Computed values

[AMSET (on HSE06's bands)] cubic CdS (F-43m): μe in the photodiode = 246.5 cm²/Vs, μp in the photodiode = 20.4 cm²/Vs
[AMSET (on HSE06's bands)] Cu2ZrSe3 (C2/m): μe in the photodiode = 53.5 cm²/Vs, μp in the photodiode = 104.2 cm²/Vs
[AMSET (on r2SCAN's bands)] Zn2HgTe3 (Cc): μe in the photodiode = 891.1 cm²/Vs, μp in the photodiode = 62.2 cm²/Vs
[AMSET (on r2SCAN's bands)] ZnAg2SiTe4 (I-4): μe in the photodiode = 942.6 cm²/Vs, μp in the photodiode = 158.3 cm²/Vs
[AMSET (on r2SCAN's bands)] HfCa2O4 (Pbam): μe in the photodiode = 39.1 cm²/Vs, μp in the photodiode = 4.4 cm²/Vs
[AMSET (on r2SCAN's bands)] Sr2BaO3 (P-3m1): μe in the photodiode = 30.2 cm²/Vs, μp in the photodiode = 4.4 cm²/Vs
[a device simulation on DFT inputs] Ag2ZnSnTe4 (I-4), wavelength: 840, thickness: 500, diameter: 5, bias: 0, gap: HSE06, bands: semilocal, electron mobility: 2000, hole mobility: 100 (remark: with an input set by hand): μe in the photodiode = 2000.0 cm²/Vs, μp in the photodiode = 100.0 cm²/Vs
[AMSET (on r2SCAN's bands)] ZrSr2O4 (P4_2/ncm): μe in the photodiode = 40.4 cm²/Vs, μp in the photodiode = 2.2 cm²/Vs